r²SCAN run on Ag2 La1 Lu1 Pb2 (space group P3m1), (0001) face (remark: on the second side of (0001), nearest to La) finished: r2SCAN dissociative adsorption energy of CH4 (adjacent fragments) = 0.04 eV
r²SCAN run on AcCuSn (space group P63/mmc), (10-12) surface (remark: on (10−12), nearest to Cu) finished: r2SCAN dissociative adsorption energy of CH4 (adjacent fragments) = -0.18 eV
r²SCAN run on Ag2 Mg1 Pb2 Th1 (space group Pmn2_1), (011) face (remark: on the second side of (011), nearest to Pb and Th) finished: r2SCAN dissociative adsorption energy of CH4 (adjacent fragments) = 0.30 eV